DFT results

| Crystal | Space group | Case | Theory | Work function [eV] |
|---|---|---|---|---|
| Sc2NiIn | P4/mmm, No. 123 | (110) facet, 4.5 Å thick layer | r²SCAN | 3.57 |
| Hf2Ge | I4/mcm, No. 140 | (100) facet, 13.1 Å thick layer | r²SCAN | 2.97 |